Simulation summary

gaseous Se(NEtMe)(OH), name: (ethylmethylamido)(hydroxo)selenium
functional: G0W0@ωB97X-D3(BJ)//ωB97X-D3(BJ)
remark: not checked against measurements
binding energy of occupied level 15 (counted from the highest, with levels of like energy grouped): 21.4 eV
binding energy of occupied level 16 (counted from the highest, with levels of like energy grouped): 22.8 eV
binding energy of occupied level 17 (counted from the highest, with levels of like energy grouped): 24.2 eV
binding energy of occupied level 18 (counted from the highest, with levels of like energy grouped): 28.4 eV
binding energy of occupied level 19 (counted from the highest, with levels of like energy grouped): 30.9 eV